Simulation summary

Q: What does r2SCAN meta-GGA give for Ni8ScP2 (space group C2/m)?
A: The ΔEf is -0.51 eV/atom.

Task: estimate the the bands' velocities (r²SCAN, with PBEsol's spin-orbit correction) result for Zr2HfN (space group Cmc21).
Answer: plasma frequency (r2SCAN, with any SOC correction) 2.46 eV

Task: estimate the HSE06, intrinsic part, bands filled at 300 K result for Pd3SrO4 (space group Pm-3n).
Answer: spin Hall conductivity σSH from the HSE06 hybrid functional 4 ħ/e S/cm and HSE06 spin Hall conductivity with spin polarization parallel to the spin current 0 ħ/e S/cm

Q: What does r²SCANh give for lead borophosphate (PbBPO5) (space group P3121)?
A: The ε∞ is 3.34, the lowest optical phonon frequency at Γ is -33 cm⁻¹ and the highest Γ-point phonon frequency including LO–TO splitting is 1244 cm⁻¹.